ScTiZn2 (Fm-3m) by DFT-r2SCAN → DOS(E_F) 0.46 per eV per atom
Mo2NbFeSe8 (Pmm2, orthorhombic) by r²SCAN+rVV10 → DOS(E_F) 0.14 per eV per atom
Mo2La2N5 (P4/mmm, tetragonal) by DFT-r2SCAN → DOS(E_F) 0.24 per eV per atom
Nb7Te6 (P-1, triclinic) by DFT-r2SCAN → DOS(E_F) 0.44 per eV per atom
Zr5O2N5 (C2/m, monoclinic) by DFT-r2SCAN → DOS(E_F) 0.085 per eV per atom
BiSn2In2 (P-3m1, trigonal) by r²SCAN+rVV10 → DOS(E_F) 0.52 per eV per atom
Ag3BaAs2 (C2/m, monoclinic) by DFT-r2SCAN → DOS(E_F) 0.22 per eV per atom
Ga2Mg5 (C2/c, monoclinic) by DFT-r2SCAN → DOS(E_F) 0.28 per eV per atom
Ga4Zn3AuY2 (P-4m2, tetragonal) by DFT-r2SCAN → DOS(E_F) 0.30 per eV per atom
AgCuRhMg (F-43m, cubic) by DFT-r2SCAN → DOS(E_F) 0.23 per eV per atom
Al3Ga8Zn2 (Cmmm, orthorhombic) by DFT-r2SCAN → DOS(E_F) 0.30 per eV per atom
Pd2SbO6 (P4_2/mnm, tetragonal) by DFT-r2SCAN → DOS(E_F) 0.20 per eV per atom
Y3IrIn3Ge2 (P-62m) by DFT-r2SCAN → DOS(E_F) 0.23 per eV per atom
Rh2ZrMg (P4/mmm, tetragonal) by DFT-r2SCAN → DOS(E_F) 0.30 per eV per atom
ZnIrRuNb (F-43m, cubic) by DFT-r2SCAN → DOS(E_F) 0.054 per eV per atom
BiAg2Sc (P4/mmm, tetragonal) by DFT-r2SCAN → DOS(E_F) 0.28 per eV per atom
Y3Pd5 (P-62m) by DFT-r2SCAN → DOS(E_F) 0.49 per eV per atom
Y5Sb4Te (I4/m, tetragonal) by r²SCAN+rVV10 → DOS(E_F) 0.21 per eV per atom
Ir3Rh (Pm-3m, cubic) by DFT-r2SCAN → DOS(E_F) 0.95 per eV per atom
W2FePt (P4/mmm) by DFT-r2SCAN → DOS(E_F) 0.47 per eV per atom
Nb5Si3 (I4/mcm, tetragonal) by DFT-r2SCAN → DOS(E_F) 0.37 per eV per atom
Au3Ag (I4/mmm, tetragonal) by DFT-r2SCAN → DOS(E_F) 0.26 per eV per atom
Mn2USi2 (I4/mmm, tetragonal) by DFT-r2SCAN → DOS(E_F) 0.38 per eV per atom
SnSrS2F (P4/nmm, tetragonal) by DFT-r2SCAN → DOS(E_F) 0.18 per eV per atom
Y4Se3S (Cmmm) by DFT-r2SCAN → DOS(E_F) 0.37 per eV per atom
La2HfCo (Pnma) by DFT-r2SCAN → DOS(E_F) 1.08 per eV per atom
In2Tl3Br6 (C2/m, monoclinic) by r²SCAN+rVV10 → DOS(E_F) 0.099 per eV per atom
MgCoIn2 (Cmcm) by DFT-r2SCAN → DOS(E_F) 0.29 per eV per atom
Mg3Ga2Al3 (P63/mmc) by DFT-r2SCAN → DOS(E_F) 0.23 per eV per atom
CoFeYB2 (I-4m2, tetragonal) by DFT-r2SCAN → DOS(E_F) 0.22 per eV per atom
VBiEuO5 (P-1, triclinic) by DFT-r2SCAN → DOS(E_F) 0.42 per eV per atom
TaTe3 (P21/m) by r²SCAN+rVV10 → DOS(E_F) 0.26 per eV per atom